Computed values

A neutral C vacancy in Hf3GaC [Cmcm] (30-atom cell, from the pure elements) was studied in HSE (remark: doubtful: it includes the strain energy of another functional's geometry), where its defect formation energy equals 2.98 eV.
A neutral S vacancy (site 3 of 3) in Pb4SnS5 [C2/m] (30-atom cell, from the pure elements) was studied in PET-OMAD-S (machine-learned potential) (remark: doubtful: it includes the strain energy of another functional's geometry), where its defect formation energy equals 2.10 eV.
Neutral v_Au in ScPtAu [I4mm] (vs. pure elements, 27 atoms/cell) was studied in SG4, where its defect formation energy equals 1.48 eV.
Within GGA-PBEsol, neutral N_i in MoCo8 [I4/mmm] (Co-rich case, periodic cell with 27 atoms) is found to have a defect formation energy of -0.27 eV.
Within LDA, neutral Ti_Zr (site 2 of 2) in Zr2TiSn2Se10 [P3m1] (vs. pure elements, 45 atoms/cell) (remark: doubtful: it includes the strain energy of another functional's geometry) is found to have a defect formation energy of 1.03 eV.
Within rVV10, neutral Mo_Te (site 1 of 4) in TiMo3Te8 [Cm] (vs. pure elements, 24 atoms/cell) is found to have a defect formation energy of 3.35 eV.
Neutral v_Zn (next to 4 Ag and 8 Zn) in Ag2Zn5Al [I4/mmm] (vs. pure elements, 32 atoms/cell) was studied in r²SCAN+SOC, where its defect formation energy equals 0.18 eV.
Within LDA, neutral C_i in Y5CN4 [R-3m] (vs. pure elements, 30 atoms/cell) (remark: doubtful: it includes the strain energy of another functional's geometry) is found to have a defect formation energy of -1.79 eV.
Neutral v_Al (next to 8 Al and 4 Cu) in TaCuAl6 [P4/mmm] (vs. pure elements, 32 atoms/cell) was studied in r²SCAN+SOC, where its defect formation energy equals -0.23 eV.
Neutral N_i in Ba8Au2AgP [P2/m] (vs. pure elements, 24 atoms/cell) was studied in HSE (remark: doubtful: it includes the strain energy of another functional's geometry), where its defect formation energy equals -0.38 eV.
Within r²SCAN, neutral Zn_i in Cd2Zn6S5Se3 [P3m1] (vs. pure elements, 48 atoms/cell) (remark: doubtful: the cells may differ in a second way, such as a distortion that only some of them made, so their differences needn't come from the stated change) is found to have a defect formation energy of 2.99 eV.
A neutral B vacancy in MgB2S4 [I4/m] (56-atom cell, from the pure elements) was studied in r²SCAN+D3(BJ)-ATM (remark: doubtful), where its defect formation energy equals 4.43 eV.
Within HSE06+D3(BJ), a neutral Se vacancy (site 1 of 9) in Ta2Sn3SSe9 [P1] (30-atom cell, from the pure elements) (remark: doubtful: it includes the strain energy of another functional's geometry) is found to have a defect formation energy of 2.44 eV.
Within MACE-MPA-0 (machine-learned potential), a neutral Co-on-Si antisite (site 2 of 3) in Co2WSi3 [P-4m2] (24-atom cell, from the pure elements) is found to have a defect formation energy of 1.10 eV.
Within MACE-MPA-0 (machine-learned potential), neutral v_Mn in Mn2Au9Ag [P4/mmm] (vs. pure elements, 24 atoms/cell) (remark: not the ground state) is found to have a defect formation energy of 0.47 eV.
Within r²SCAN+rVV10, neutral Ni_Sb (4-fold site) in Sr2Ni4SnSb3 [P-4m2] (vs. pure elements, 30 atoms/cell) is found to have a defect formation energy of 1.70 eV.
Within r²SCAN, neutral v_Te in Pd2AuTe6 [P-31m] (vs. pure elements, 27 atoms/cell) (remark: doubtful: the cells may differ in a second way, such as a distortion that only some of them made, so their differences needn't come from the stated change) is found to have a defect formation energy of 0.74 eV.
Within r²SCAN+rVV10, neutral O_i in Y2Ni2O7 [Fd-3m] (vs. pure elements, 44 atoms/cell) is found to have a defect formation energy of 1.97 eV.
Within GGA-PBEsol, a neutral S vacancy in BaSO4 [Pnma] (48-atom cell, from the pure elements) is found to have a defect formation energy of 13.91 eV.
A neutral Cu vacancy (next to 2 Au, 3 Cu and 5 Sn) in AuCu5Sn4 [P1] (30-atom cell, from the pure elements) was studied in GGA-PBEsol, where its defect formation energy equals -0.46 eV.
Within GGA-PBEsol, neutral v_O in CaGd2O4 [Fd-3m] (vs. pure elements, 28 atoms/cell) is found to have a defect formation energy of 6.47 eV.
Neutral v_Ge (site 5 of 6) in Ge6S3SeTe2 [Pm] (vs. pure elements, 24 atoms/cell) was studied in SevenNet-l3i5 (machine-learned potential) (remark: doubtful: it relaxed to a cell whose proportions differ from the given one's by over 8%), where its defect formation energy equals -0.01 eV.
A neutral N vacancy (next to 6 Cr) in Hf2ZrCr2N5 [R-3m] (40-atom cell, from the pure elements) was studied in GGA-PBEsol, where its defect formation energy equals 1.21 eV.
Neutral v_Te in Y2O2Te [I4/mmm] (vs. pure elements, 25 atoms/cell) was studied in HSE (remark: doubtful: it includes the strain energy of another functional's geometry), where its defect formation energy equals 3.89 eV.
A neutral Pd-on-Mo antisite (next to 1 Mo and 11 Pd) in Mo3Pd13 [Amm2] (32-atom cell, Mo-rich) was studied in MS1 (remark: doubtful: it includes the strain energy of another functional's geometry), where its defect formation energy equals 0.18 eV.
Neutral Bi_Fe in Ba3Fe2BiO9 [P-3m1] (vs. pure elements, 30 atoms/cell) was studied in HSE (remark: doubtful: it includes the strain energy of another functional's geometry), where its defect formation energy equals 1.56 eV.
Within HSE, neutral v_Nb in La2Nb2O5S2 [I4/mmm] (vs. pure elements, 33 atoms/cell) (remark: doubtful: it includes the strain energy of another functional's geometry) is found to have a defect formation energy of -0.34 eV.
Within PET-OMAD-S (machine-learned potential), neutral Sn_Al in Ag9Al2Sn [P4/mmm] (vs. pure elements, 24 atoms/cell) is found to have a defect formation energy of 0.34 eV.
Neutral v_Ti in Ti2FeIr2CuAl2 [P-4m2] (vs. pure elements, 32 atoms/cell) was studied in PET-OMat-S (machine-learned potential), where its defect formation energy equals 2.69 eV.
Neutral v_F in CaH2F4 [Fddd] (vs. pure elements, 28 atoms/cell) was studied in SevenNet-l3i5 (machine-learned potential), where its defect formation energy equals 6.23 eV.
Neutral Li_i in LaTl5S4 [P-1] (vs. pure elements, 30 atoms/cell) was studied in r²SCAN, where its defect formation energy equals -0.55 eV.
A neutral Sn vacancy (site 1 of 6) in Sn3SiGe4 [Cm] (48-atom cell, from the pure elements) was studied in HSE (remark: doubtful: it includes the strain energy of another functional's geometry), where its defect formation energy equals 2.32 eV.